Computed values

At the r2SCAN level, LaPdGaN in P4/nmm shows an unscreened Drude plasma energy of 4.31 eV, a minimum unscreened ħω_p over polarizations of 3.83 eV, a lowest plasmon excitation energy of 10.41 eV, a solar absorptance of an opaque sample of 57 %, a daylight transmittance of a 10 nm film of 57 % and a spectral extent of optical hyperbolicity of 0.00 eV.
According to r2SCAN, Zr5SnSi2 in I4/mcm has a principal EFG component Vzz at the Sn site of 3.89 ×10²¹ V/m², a Sn quadrupolar asymmetry parameter ηQ of 0.00, a principal EFG component Vzz at the Si site of 2.85 ×10²¹ V/m² and a Si quadrupolar asymmetry parameter ηQ of 0.37.
According to HSE06, RbCeS2 in R-3m has a theoretical direct band gap of 2.98 eV.
According to r2SCAN, Hf3Zr3TiN8 in R-3m has a real part of the dielectric function at 633 nm of -4.0 and an imaginary relative permittivity (2nk) at 633 nm of 1.9.